solid C4ClF10Sb (SMILES FC(F)(F)[C](F)(F)[Sb]([Cl])[C](F)(F)C(F)(F)F), crystalline molecular solid, P21/c symmetry, primitive-cell Z = 4 by rev-vdW-DF2 (remark: the crystal's bond lengths may be wrong, to judge by measurements) → mean r(Sb–Cl) 2.481 Å, mean r(Sb–C) 2.302 Å, shortest intermolecular antimony–chlorine contact distance 2.97 Å, shortest intermolecular antimony–fluorine contact distance 3.22 Å, smallest intermolecular F–F separation 2.71 Å